At the HSE06 ΔSCF on r²SCAN geometries level, S_{O}–Sn_{Hf} in baddeleyite-type HfO₂ (charge +2, on the O site with 3 Hf at 2.04 to 2.14 Å, atom: Sn with 6 O at 2.03 to 2.22 Å, part of the defect) (remark: such values missed their lab check, which had only other elements) shows a Sn 3d XPS chemical shift vs. Sn on the Hf site (q = 0) of 0.68 eV.
According to HSE06 ΔSCF on r²SCAN geometries, N_{As}–Sn_{Ga} in zincblende AsGa (F4̄3m, No. 216) (charge -1, atom: Sn with 3 As at 2.70 to 2.71 Å and 1 N at 2.80 Å, part of the defect) (remark: such values missed their lab check, which had only other elements; one k-point can split like atoms by about 0.3 eV) has a Sn 3d XPS chemical shift vs. Sn on the Ga site (q = +1) of -1.52 eV.